Simulation summary

Q: What does r²SCAN+SOC give for a barium substitutional on lanthanum in La2Cu2O5 in P4_2/m, No. 84 (1 out of 8) (remark: doubtful: it includes the strain energy of another functional's geometry)?
A: The substitution energy is 3.01 eV.

Q: What does PET-OMAD-S (machine-learned potential) give for a germanium substitutional on rhodium in B2 rhodium aluminide in Pm-3m, No. 221 (1 out of 32)?
A: The substitution energy is 3.29 eV.

Task: estimate the LAK result for I substituting for Cl (3-fold site) in CsBeCl3 in C2/m (1 in 18) (remark: doubtful: it includes the strain energy of another functional's geometry).
Answer: substitution energy 1.47 eV

Task: estimate the r2SCAN result for a selenium substitutional on tellurium in CuSbTe in P2_13, No. 198 (1 out of 8).
Answer: substitution energy -0.24 eV

Q: What does HSE06 give for a magnesium substitutional on aluminum in manganese aluminum in Pm-3m, No. 221 (1 out of 16)?
A: The substitution energy is 0.36 eV.

Task: estimate the r2SCAN result for an aluminum substitutional on indium (site 1 of 2) in MnPt12In3 in P4/mmm, No. 123 (1 out of 6).
Answer: substitution energy -1.04 eV

Task: estimate the optPBE-vdW result for a chlorine substitutional on oxygen in Y4O in Pm-3m, No. 221 (1 out of 8) (remark: doubtful: it includes the strain energy of another functional's geometry).
Answer: substitution energy 2.94 eV

Task: estimate the rev-vdW-DF2 result for Sc substituting for Ca (6-fold site) in Ca3Cu2 in P4/mbm (1 in 18) (remark: doubtful: it includes the strain energy of another functional's geometry).
Answer: substitution energy 0.31 eV

Q: What does r2SCAN give for Bi substituting for Sn in Ba2CaSnSe4 in P2/m (1 in 4)?
A: The substitution energy is 1.13 eV.

Q: What does GAM give for a bismuth substitutional on sulfur (site 2 of 3) in Cd3Zn4S3Te4 in R3m, No. 160 (1 out of 9) (remark: doubtful: it includes the strain energy of another functional's geometry)?
A: The substitution energy is 2.58 eV.

Q: What does optB88-vdW give for an antimony substitutional on tin in Pt9ZnSn2 in P4/mmm, No. 123 (1 out of 8) (remark: doubtful: it includes the strain energy of another functional's geometry)?
A: The substitution energy is 0.54 eV.

Q: What does HSE06 give for a tin substitutional on magnesium (4-fold site) in magnesium orthosilicate in Cmc2_1, No. 36 (1 out of 20)?
A: The substitution energy is 6.53 eV.

Task: estimate the r2SCAN result for a strontium substitutional on lanthanum in LaPt2Ag3 in P6/mmm, No. 191 (1 out of 6).
Answer: substitution energy 0.78 eV

Q: What does r²SCAN+D3(BJ) give for Re substituting for Si in stishovite (SiO2) in P42/mnm (1 in 16)?
A: The substitution energy is 6.67 eV.

Task: estimate the PET-OMAD-S (machine-learned potential) result for N substituting for S (next to 3 Mo) in TiMo3S2Se6 in Cm (1 in 4) (remark: doubtful: it includes the strain energy of another functional's geometry).
Answer: substitution energy 1.61 eV

Q: What does r2SCAN give for Mg substituting for Zn in wurtzite ZnTe in P63mc (1 in 18)?
A: The substitution energy is -0.88 eV.

Q: What does N12 give for a scandium substitutional on barium in cubic barium disilicide (1 out of 8)?
A: The substitution energy is 0.65 eV.

Task: estimate the r²SCAN+rVV10 result for an oxygen substitutional on nitrogen in Sr3MgN in Pm-3m, No. 221 (1 out of 8) (remark: doubtful).
Answer: substitution energy -4.16 eV

Task: estimate the r²SCAN+rVV10 result for Si substituting for Ga in In3Ga2P2Sb3 in C2 (1 in 6) (remark: doubtful).
Answer: substitution energy 1.54 eV

Q: What does HSE06 give for a gold substitutional on platinum (next to 12 Pt) in Pt7Cu in Fm-3m, No. 225 (1 out of 28)?
A: The substitution energy is 0.50 eV.

Q: What does HSE06 give for an iron substitutional on gallium in chalcopyrite copper gallium sulfide in I-42d, No. 122 (1 out of 8) (remark: doubtful: it includes the strain energy of another functional's geometry)?
A: The substitution energy is 0.75 eV.

Task: estimate the HSE06 result for a gallium substitutional on carbon in rhombohedral beta-CuCNS (1 out of 8).
Answer: substitution energy 2.15 eV

Task: estimate the BEEF-vdW result for a sulfur substitutional on selenium (site 2 of 3) in NiV2Se6 in C2/m, No. 12 (1 out of 18) (remark: doubtful: it includes the strain energy of another functional's geometry).
Answer: substitution energy -0.33 eV

Task: estimate the r2SCAN result for an indium substitutional on zinc (site 2 of 2) in BeZnTe2 in Cm, No. 8 (1 out of 8).
Answer: substitution energy 1.60 eV